DFT results

initially unpassivated silicon (111), 2×2 adatom model with rest atoms, after adsorbing 7.8 bromine atoms per nm², reaction 1/2 Br2(g) → Br(surface), A = 1.53 nm² per surface cell; rev-vdW-DF2//r²SCAN+rVV10 (remark: r2SCAN+rVV10 missed its lab check on metals; a rebuilt layer, which a real surface needn't reach); mean energy of reaction for building up this coverage from zero -2.13 eV; coverage-averaged reaction energy, 5.2 nm⁻² → this coverage -2.00 eV